Relaxed structures from a DFT study of interstitial Zn near the interface of amorphous HfO2 on amorphous In3GaZn2O8

They can include metastable forms and reference structures, such as a clean host or a free molecule. Learned potentials proposed many of the starting structures, and made any amorphous part.

A periodic cell (Ga20Hf80In60O320Zn41, charge +2), relaxed in HSE06:
521
Lattice="11 11 0 -11 11 0 0 0 26.6804" pbc="T T T"
In 1.711 9.249 0.232
O 4.383 5.755 0.281
O 4.329 16.769 0.313
In 1.734 20.248 0.294
O -5.907 11.032 0.484
O 5.012 11.038 0.549
O -7.5 8.296 0.682
O 3.476 8.273 0.687
Ga 0.813 4.084 0.766
Ga 0.824 15.081 0.757
O -0.498 5.402 0.907
O -0.479 16.393 0.942
In -1.361 1.825 0.966
In -1.312 12.794 0.995
O 0.402 7.794 1.095
Zn -5.872 12.9 1.086
Zn 5.059 12.897 1.123
O 0.441 18.787 1.158
O -3.963 5.29 1.43
Zn -4.096 7.355 1.432
Zn 6.932 7.461 1.421
O -3.551 9.727 1.444
O 7.419 9.656 1.449
O -3.948 16.319 1.483
O -2.15 7.361 1.555
O -2.116 18.37 1.589
In -1.38 9.389 1.778
In -1.377 20.403 1.801
O 0.603 2.593 1.915
O 1.95 5.079 1.944
In -6.123 9.524 1.931
O 0.704 10.214 1.881
In -9.083 11.962 1.927
O 0.599 13.566 1.867
O 0.707 21.236 1.892
In 4.823 9.526 1.967
In 1.913 11.937 1.963
O 1.947 16.055 1.978
In 3.677 6.52 2.064
In 3.678 17.526 2.094
Zn 7.209 11.396 2.308
In -2.094 5.276 2.354
Ga 0.743 6.476 2.388
Zn -3.764 11.402 2.397
O -7.408 13.162 2.407
In -2.076 16.292 2.385
Ga 0.765 17.46 2.441
O -1.752 11.401 2.495
O 9.226 11.404 2.483
O 3.561 13.158 2.455
O -4.52 13.288 2.514
O 6.456 13.28 2.51
Zn -5.03 15.13 2.513
Zn 5.957 15.128 2.479
O 5.381 7.634 2.727
O -1.819 3.21 2.768
O -5.613 7.632 2.75
O -1.796 14.222 2.793
O -7.876 10.414 2.883
O 3.106 10.41 2.943
O 2.138 7.37 3.232
Zn 3.032 3.824 3.257
Zn 3.036 14.828 3.291
O 2.157 18.375 3.267
O 4.606 5.053 3.435
O 4.615 16.047 3.447
O -0.497 5.991 3.643
O -5.24 10.693 3.556
O 5.764 10.703 3.55
In 1.52 9.243 3.694
O -0.485 16.988 3.687
In 1.542 20.266 3.693
Zn -6.793 11.844 3.837
O -0.746 9.1 3.876
Zn 4.215 11.848 3.864
O -0.732 20.108 3.887
In 0.007 3.351 4.011
Zn 7.777 13.438 3.974
Zn -3.196 13.463 3.992
In 0.008 14.365 4.032
O -3.099 5.633 4.239
O 0.656 1.283 4.309
O 0.654 12.294 4.304
O -3.096 16.64 4.255
In -1.06 11.113 4.537
In 9.935 11.121 4.532
O 1.857 3.999 4.741
In -5.246 6.591 4.669
In 5.75 6.602 4.659
In -1.772 7.392 4.671
In -1.773 18.408 4.68
O 7.264 8.114 4.846
O 1.851 15.001 4.769
O -3.731 8.104 4.859
O -3.001 11.68 4.937
O 8.001 11.68 4.946
In -4.385 9.933 5.341
In 6.617 9.945 5.334
O -7.545 12.304 5.495
O 3.456 12.321 5.514
O -1.199 3.68 5.639
O 3.816 6.914 5.668
O -9.166 9.299 5.741
O 1.825 9.288 5.742
O -3.939 14.105 5.686
O 7.064 14.1 5.679
O -1.209 14.679 5.656
O 3.82 17.907 5.683
Ga -2.912 4.66 5.854
Ga -2.919 15.669 5.869
In 2.593 5.263 6.213
In 2.592 16.267 6.238
O -6.276 9.706 6.331
O 4.722 9.712 6.324
In -9.485 12.113 6.259
In 1.517 12.118 6.26
O -4.694 16.528 6.345
O -4.683 5.52 6.35
Ga -7.666 8.468 6.52
Ga 3.334 8.471 6.519
O -0.357 11.02 6.532
O 10.64 11.018 6.533
O -1.114 7.916 6.552
O -1.118 18.922 6.561
Ga -6.758 11.405 6.911
Ga 4.243 11.406 6.921
Zn -5.502 14.599 6.876
Zn 5.504 14.599 6.874
Zn 0.305 9.156 6.984
In -3.393 12.431 6.958
In 7.612 12.431 6.955
Zn 0.308 20.158 6.984
O -3.573 10.367 7.209
O 7.425 10.367 7.209
O -5.451 12.575 7.398
O 5.554 12.575 7.401
O 3.823 4.261 7.49
O -2.189 5.301 7.454
O 1.013 5.504 7.478
O 3.831 15.259 7.498
O -2.199 16.305 7.467
O 1.009 16.503 7.497
In -0.43 3.963 7.665
In -0.437 14.964 7.675
O 0.841 2.241 7.922
Ga -1.856 7.034 7.943
O -8.278 11.283 7.912
O 2.719 11.278 7.915
O 0.836 13.24 7.924
Ga -1.867 18.039 7.947
O -1.929 2.305 8.07
O -1.934 13.303 8.075
Zn -4.633 6.049 8.173
Zn -4.652 17.058 8.165
O 2.799 19.102 8.248
O 2.809 8.105 8.252
In -0.709 11.569 8.571
In 10.29 11.566 8.567
O -3.467 7.548 8.74
O 7.52 7.556 8.74
O -4.678 15.086 8.804
O 6.331 15.08 8.806
O 0.465 9.756 8.869
O 0.47 20.755 8.872
Zn 1.465 6.709 8.975
Zn 1.46 17.712 8.993
In -3.98 9.653 9.089
In 7.023 9.664 9.093
O -0.595 7.013 9.292
O -0.61 18.011 9.293
Zn -5.593 12.317 9.417
Zn 5.414 12.322 9.416
Zn -8.873 12.922 9.359
Zn 2.123 12.925 9.362
In 4.294 4.46 9.536
In -8.392 9.78 9.522
In 2.603 9.783 9.529
In 4.302 15.46 9.541
O -6.001 10.384 9.573
O 5.004 10.387 9.58
In -2.985 3.354 9.743
O -1.975 10.034 9.739
O 9.029 10.034 9.741
O 7.282 12.248 9.725
O -3.725 12.253 9.724
In -2.995 14.357 9.747
O -0.97 4.232 9.79
O -5.732 6.408 9.834
O 5.254 6.417 9.822
O -0.976 15.229 9.795
O -7.026 13.454 9.898
O 3.978 13.454 9.892
O 2.651 5.643 10.254
Ga -0.506 8.794 10.261
O 2.659 16.647 10.26
Ga -0.509 19.787 10.262
O -0.586 1.192 10.514
O -0.586 12.187 10.522
O 1.325 8.023 10.715
O -8.689 11.439 10.748
O 2.308 11.441 10.745
O 1.291 19.004 10.723
Ga -1.206 5.898 10.78
Ga -1.211 16.898 10.783
In -4.001 7.046 10.99
In 6.992 7.05 10.972
In 3.761 7.185 11.111
In 3.781 18.167 11.131
O 1.641 2.95 11.207
O -2.997 5.262 11.168
O -4.375 9.058 11.151
O 6.639 9.07 11.167
In -2.493 11.577 11.243
In 8.511 11.579 11.248
O 1.64 13.957 11.192
O -3.004 16.263 11.162
O -1.843 7.655 11.329
O -1.854 18.653 11.332
O -7.46 9.127 11.523
Ga -5.863 10.108 11.533
Ga 5.153 10.126 11.538
In -0.399 3.025 11.563
O 3.561 9.143 11.556
In -0.401 14.023 11.565
O -2.49 2.702 11.763
Zn -10.261 11.369 11.826
Zn 0.747 11.38 11.849
O -2.498 13.699 11.766
In -7.452 12.904 11.935
In 3.555 12.911 11.924
O 4.029 4.051 12.128
In 2.025 4.778 12.113
O -0.202 9.679 12.089
O 4.034 15.055 12.123
In 2.026 15.774 12.111
O -0.21 20.678 12.093
O -0.131 5.23 12.173
O -5.589 11.864 12.219
O 5.415 11.875 12.234
O -0.131 16.229 12.174
O 5.392 6.749 12.534
O -5.601 6.738 12.561
In 1.316 8.314 12.786
In 1.304 19.309 12.787
Zn -2.961 4.204 12.9
Zn -2.955 15.208 12.898
O -2.948 10.688 13.022
O 8.066 10.717 13.038
O -0.187 1.501 13.145
In -1.886 8.79 13.081
In -1.896 19.797 13.079
O 2.583 6.59 13.194
O -0.181 12.528 13.154
O 2.589 17.591 13.197
Ga 4.968 5.099 13.26
Ga 4.983 16.077 13.272
O -5.833 9.825 13.636
O -8.375 11.995 13.601
O 2.605 12.012 13.567
O 5.198 9.853 13.68
O -4.604 15.121 13.807
O 6.392 15.072 13.815
O -0.309 7.496 13.87
O -0.319 18.489 13.871
O 1.221 3.941 13.965
Zn -5.146 8.04 14.017
Zn 5.857 8.043 13.969
O 1.236 14.945 13.969
O -3.282 7.761 14.114
O 7.72 7.781 14.131
Hf -4.654 11.381 14.178
Hf 6.362 11.402 14.221
Zn 3.372 10.371 14.313
O -1.822 4.623 14.416
Hf -0.037 5.587 14.375
Zn -7.638 10.333 14.352
O -1.81 15.613 14.416
Hf -0.031 16.582 14.37
Hf 1.155 2.036 14.656
O 2.219 8.767 14.676
Zn 9.761 11.735 14.678
Zn -1.232 11.756 14.675
Hf 1.18 13.04 14.681
O 2.195 19.758 14.687
O 4.324 5.305 15.004
O 4.325 16.29 15.012
O -5.763 12.934 15.062
O 5.208 12.912 15.114
Hf 3.136 6.984 15.345
Hf 3.145 17.972 15.323
O -10.523 10.966 15.409
O 0.482 10.968 15.368
O 8.075 11.419 15.416
O -2.947 11.494 15.372
O -0.593 2.447 15.648
Zn -2.726 6.716 15.564
Zn -2.702 17.742 15.576
O -6.133 7.989 15.714
O 4.895 7.963 15.675
O -0.579 13.456 15.667
O 1.479 5.922 15.837
Hf -5.175 14.913 15.76
Hf 5.819 14.871 15.782
O 1.48 16.941 15.84
O -5.168 10.696 16.121
O 5.859 10.748 16.195
O -8.575 13.337 16.217
O 2.452 13.366 16.235
O -1.009 5.959 16.267
O 3.118 10.713 16.272
O -0.999 16.949 16.265
Hf -1.774 3.876 16.426
O -4.022 5.423 16.384
O -7.871 10.642 16.351
O -3.52 13.831 16.418
O 7.476 13.784 16.405
Hf -1.755 14.89 16.431
O -4.005 16.432 16.386
Hf 1.368 9.736 16.61
Hf -9.675 9.723 16.652
Hf -6.713 12.236 16.742
Hf 4.348 12.183 16.856
O 7.652 7.908 17.11
O -3.393 7.963 17.073
Hf 5.826 8.916 17.202
O 2.52 7.827 17.301
Hf -5.192 8.963 17.259
Hf -3.226 11.945 17.286
Hf 7.797 11.889 17.342
O -6.421 14.427 17.293
O 2.497 18.807 17.311
O -0.184 8.285 17.35
O 4.635 14.393 17.355
O -0.213 19.263 17.416
O 0.107 4.102 17.59
O -1.506 10.673 17.585
O 0.164 15.123 17.582
Hf 0.627 6.399 17.652
O 9.497 10.644 17.703
Hf 0.614 17.38 17.655
Hf 1.973 3.29 17.894
Hf 2.062 14.315 17.908
O -5.174 12.25 18.132
O -2.378 4.627 18.229
O -1.768 2.032 18.295
Hf -3.927 6.011 18.346
Hf -1.938 8.806 18.288
O 5.948 12.259 18.333
O -1.748 13.045 18.283
O -2.34 15.642 18.26
O -5.729 7.319 18.383
O 5.308 7.386 18.437
O 1.309 10.687 18.428
Hf -3.914 17.013 18.35
Hf -1.96 19.784 18.413
O 4.492 9.892 18.52
O 7.226 10.002 18.531
O -9.657 10.599 18.501
O -3.726 10.103 18.567
O 2.157 5.154 18.708
O -7.666 12.873 18.661
O 3.359 12.868 18.683
O 2.178 16.197 18.728
O -6.379 9.777 18.79
O 0.871 2.098 19.09
Hf -0.469 11.514 19.14
O 0.882 13.161 19.127
Hf -7.507 8.032 19.192
Hf -0.49 0.526 19.259
Hf 3.558 8.159 19.304
Hf -5.85 13.994 19.33
O -5.013 15.749 19.277
O 5.987 15.803 19.347
Hf -0.957 3.642 19.433
Hf -0.88 14.668 19.411
O -0.325 5.853 19.511
O -2.642 7.193 19.474
Hf 5.255 13.983 19.455
O -2.652 18.117 19.542
O -0.345 16.791 19.554
O 1.456 7.713 19.747
O 1.431 18.683 19.744
O -0.967 9.509 19.922
Hf 5.9 10.676 20.047
Hf -8.43 11.561 20.049
Hf -4.875 10.945 20.104
Hf 2.516 11.656 20.091
O -4.235 13.084 20.115
O -0.984 20.494 20.062
O 6.831 13.447 20.529
Hf 1.516 5.763 20.624
O 3.61 6.571 20.566
O 3.646 17.63 20.639
O -1.123 1.877 20.744
O -2.263 4.479 20.74
O -8.059 9.582 20.742
O 2.694 9.688 20.719
O -6.48 12.036 20.722
O 4.524 12.023 20.732
O -1.151 12.88 20.726
Hf 1.512 16.76 20.664
O 5.069 9.053 20.947
O -2.308 15.197 20.859
O 0.51 3.964 21.018
O -10.238 11.118 21
O 0.646 11.178 20.973
Hf -1.708 6.337 21.135
O -6.658 14.698 21.117
O 4.28 14.68 21.138
O 0.491 14.961 21.071
Hf 0.652 9.067 21.192
Hf -1.732 17.17 21.18
Hf 0.76 20.026 21.231
O 7.38 10.664 21.337
O -3.222 11.215 21.416
O -5.142 9.526 21.587
Hf -2.958 13.353 21.561
O -8.663 12.924 21.657
O 2.331 12.895 21.727
O 0.106 6.949 21.893
O 0.101 17.938 21.885
Hf 7.496 14.492 22.013
Hf 0.365 2.137 22.079
Hf 4.434 5.593 22.099
O -2.974 7.613 22.084
Hf 0.395 13.108 22.133
O -2.786 18.65 22.093
Hf 4.397 16.493 22.192
O -4.592 5.199 22.386
O -4.566 16.536 22.4
O 2.317 5.613 22.515
O 2.281 16.629 22.528
Hf -6.946 9.174 22.621
Hf 3.846 9.182 22.583
Hf -3.06 9.55 22.593
Hf 8.323 9.573 22.596
Hf -6.889 13.151 22.576
O -0.946 9.41 22.725
Hf 4.181 13.156 22.671
O 1.89 8.595 22.827
O 2.041 19.544 22.823
O -0.666 20.415 22.818
O -4.596 13.282 22.998
O -2.15 5.357 23.059
O -6.893 11.122 23.138
O 4.211 11.057 23.142
O -2.001 16.451 23.129
O -6.169 7.341 23.236
O -2.098 2.631 23.291
O 4.585 7.404 23.293
O 6.206 13.351 23.267
O -1.857 13.405 23.353
O -6.689 15.076 23.625
O 4.064 15.061 23.63
O 0.648 0.694 23.727
O 0.629 11.638 23.715
Zn -4.655 15.108 23.718
O 0.436 3.264 23.805
Hf -3.741 6.577 23.786
Hf 1.376 6.848 23.805
O 0.537 14.252 23.825
Hf -3.552 17.714 23.822
Hf 1.377 17.878 23.815
O 7.344 8.726 24.196
O 8.678 10.937 24.22
O -3.813 8.636 24.27
O -2.462 10.827 24.255
Hf -1.189 15.205 24.496
Hf -1.296 4.232 24.552
Hf -0.535 10.191 24.603
O 3.215 12.844 24.577
O -7.76 12.967 24.559
Hf -3.371 12.635 24.708
Hf 7.561 12.699 24.675
Hf -0.444 21.259 24.708
O -7.111 9.238 24.793
O -0.042 5.909 24.886
O 3.699 9.234 24.877
O -4.863 11.277 24.9
O -0.002 16.888 24.947
O -5.217 5.813 25.018
O 6.155 11.194 24.957
O -5.125 16.863 24.964
O 2.844 17.322 25.023
O 2.811 6.242 25.059
O -3.178 14.673 25.116
O 0.563 8.491 25.213
Hf -6.881 11.186 25.25
Hf 1.158 1.935 25.261
Hf 4.14 11.137 25.284
Hf 1.168 12.852 25.29
O 0.637 19.509 25.259
O -2.557 6.231 25.449
O -2.968 3.507 25.489
Hf 4.49 7.409 25.543
O -2.53 17.309 25.547
Hf 3.8 4.328 25.608
Hf -6.476 7.39 25.578
Hf 3.82 15.33 25.593
Hf -3.733 9.884 26.071
Hf 7.336 9.899 26.058
O -0.203 11.537 26.138
O -0.128 0.595 26.2
O -0.41 3.134 26.202
O -1.735 9.135 26.183
O -0.507 14.129 26.184
O -1.658 20.165 26.218
O 2.152 3.507 26.314
Zn -4.267 4.656 26.317
Hf -0.97 7.115 26.339
O 2.115 14.516 26.262
O -5.707 14.224 26.366
O 5.238 14.189 26.402
Zn -4.233 15.785 26.387
Hf -0.903 18.113 26.391
O 6.075 8.297 26.476
O -8.599 11.31 26.474
O 2.356 11.321 26.506
O -4.943 8.301 26.597
O 7.982 11.952 26.619
O -3.017 12.078 26.605
